Computed values

NaGaGeSe3S (P1, triclinic) was studied in PBEsol, where its mean electronic relative permittivity equals 5.864 and its long-wavelength refractive index (mean over directions) equals 2.421.
Within r2SCAN+D4, Mg2CdZnSe4 (magnesium cadmium zinc selenide) (R3m, rhombohedral) is found to have a mean electronic relative permittivity of 5.249 and a long-wavelength refractive index (mean over directions) of 2.291.
Within r2SCAN, Ag3TeF (R3, rhombohedral) (remark: doubtful: two programs disagree under PBEsol) is found to have a mean electronic relative permittivity of 8.415 and a long-wavelength refractive index (mean over directions) of 2.901.
ordered BeSe0.5Te0.5 (P-4m2, tetragonal) was studied in PBEsol, where its mean electronic relative permittivity equals 6.913, its long-wavelength refractive index (mean over directions) equals 2.629 and its birefringence (extraordinary less ordinary index) equals 0.002.
Within r2SCAN+D4, zinc-blende ZnS (F-43m) is found to have a mean electronic relative permittivity of 5.432, a long-wavelength refractive index (mean over directions) of 2.331 and a birefringence (extraordinary less ordinary index) of 0.000. In experiments on it, the electronic permittivity is 5.07 (zincblende) and the refractive index is 2.35 (cubic, at 633 nm, bulk, mean index). In experiments on ZnS (wurtzite, P63mc), the size of the birefringence is 0.004 (single crystal, at 1400 nm).
Within r2SCAN+D4, CsRb3TeHI (Imm2, orthorhombic) (+4.5% shear, axes [100] and [010]) is found to have a mean electronic relative permittivity of 3.188 and a long-wavelength refractive index (mean over directions) of 1.786.
KIrS2 (potassium iridium sulfide) (R3m, rhombohedral) was studied in PBEsol (remark: doubtful), where its mean electronic relative permittivity equals 8.951 and its long-wavelength refractive index (mean over directions) equals 2.992.
Cd3Zn2SSe4 (R3m, rhombohedral) was studied in PBEsol (remark: doubtful), where its mean electronic relative permittivity equals 7.640 and its long-wavelength refractive index (mean over directions) equals 2.764.
InGaScAsS3 (Cm, monoclinic) was studied in PBEsol (remark: doubtful), where its mean electronic relative permittivity equals 7.231 and its long-wavelength refractive index (mean over directions) equals 2.689.
Within r2SCAN, Tl2PtBr4Cl2 (I4/mmm, tetragonal) is found to have a mean electronic relative permittivity of 4.632 and a long-wavelength refractive index (mean over directions) of 2.152.
Within PBEsol, Cs2NaLuI6 (cesium sodium lutetium iodide) (Fm-3m, cubic) is found to have a mean electronic relative permittivity of 3.736, a long-wavelength refractive index (mean over directions) of 1.933 and a birefringence (extraordinary less ordinary index) of 0.000.
SrCaSF2 (P4/mmm, tetragonal) (superlattice, 2/2 stacking) was studied in r2SCAN, where its mean electronic relative permittivity equals 3.516, its long-wavelength refractive index (mean over directions) equals 1.875 and its birefringence (extraordinary less ordinary index) equals -0.136.
aluminium telluride (Cm, monoclinic) was studied in PBEsol (remark: doubtful), where its mean electronic relative permittivity equals 8.501 and its long-wavelength refractive index (mean over directions) equals 2.916.
Within PBEsol, In2AlGaS4 (indium aluminum gallium sulfide) (C2, monoclinic) is found to have a mean electronic relative permittivity of 7.629 and a long-wavelength refractive index (mean over directions) of 2.762.
Within PBEsol, MgZn3O2S2 (C2, monoclinic) is found to have a mean electronic relative permittivity of 5.328 and a long-wavelength refractive index (mean over directions) of 2.308.
magnesium orthosilicate (Cmc21, orthorhombic) was studied in r2SCAN+D3(BJ), where its mean electronic relative permittivity equals 3.085 and its long-wavelength refractive index (mean over directions) equals 1.756. As measured, Mg2SiO4 (forsterite) has a refractive index of 1.67 (at 589 nm, single value for birefringent crystal).
Cs2AgCl7 (cesium silver chloride) (I4/mmm, tetragonal) was studied in r2SCAN+D4 (remark: doubtful), where its mean electronic relative permittivity equals 5.026 and its long-wavelength refractive index (mean over directions) equals 2.242.
Within PBEsol, KSrHgAs (potassium strontium mercury arsenide) (F-43m, cubic) (remark: doubtful) is found to have a mean electronic relative permittivity of 19.64, a mean lattice thermal conductivity at 300 K of 0.626 W/(m K), a mean lattice thermal conductivity at 300 K with a single isotope of each element of 0.628 W/(m K) and a long-wavelength refractive index (mean over directions) of 4.432.
Within PBEsol, rock-salt calcia (+1.6% biaxial strain parallel to (111), zero out-of-plane strain) is found to have a mean electronic relative permittivity of 3.843, a long-wavelength refractive index (mean over directions) of 1.960 and a birefringence (extraordinary less ordinary index) of -0.007. Experiment gives unstrained CaO (cubic, Fm-3m) a refractive index of 1.83 (at 589 nm, light microscopy). Experiment gives unstrained CaO (rock-salt, Fm-3m) an electronic permittivity of 3.3.
Within r2SCAN, 2H-barium nickelate (+1.5% biaxial strain parallel to (10-10), zero out-of-plane strain) is found to have a mean electronic relative permittivity of 5.520 and a long-wavelength refractive index (mean over directions) of 2.350.
LaLuCu2O2Se2 (P4mm) (-1.6% uniaxial strain along [100]) was studied in PBEsol (remark: doubtful), where its mean electronic relative permittivity equals 8.585 and its long-wavelength refractive index (mean over directions) equals 2.930.
Within PBEsol, Ca6Se3TeS2 (C2/m, monoclinic) is found to have a mean electronic relative permittivity of 5.851 and a long-wavelength refractive index (mean over directions) of 2.419.
Ca2Al3InO8 (Pm) was studied in r2SCAN, where its mean electronic relative permittivity equals 3.279 and its long-wavelength refractive index (mean over directions) equals 1.811.
Within PBEsol, KLi2AsS4 (I-42m, tetragonal) is found to have a mean electronic relative permittivity of 4.619 and a long-wavelength refractive index (mean over directions) of 2.149.